Simulation summary

Co substituting for Ti at the coincidence interface of C54 TiSi2(001) with Ti-terminated TiN(111), lowest-energy site, 1 solute per 1.38 nm², 7:19 surface-cell match, 4.2° rotation, TiN strained -3.1% and -3.6%, a < b < c setting by r2SCAN (remark: an idealized interface, with no sites tried inside the TiN; the host has moments that may be an artifact; the interface was relaxed in a higher electronic state) -> nearest Si neighbour distance from the Co solute 2.29 Å, nearest Ti neighbour distance from the Co solute 2.94 Å, Bader charge on the Co solute atom -0.79 e, Hirshfeld magnetic moment of the cobalt solute 0.02 Bohr magnetons, Voronoi polyhedral volume of the Co solute atom 12.9 Å^3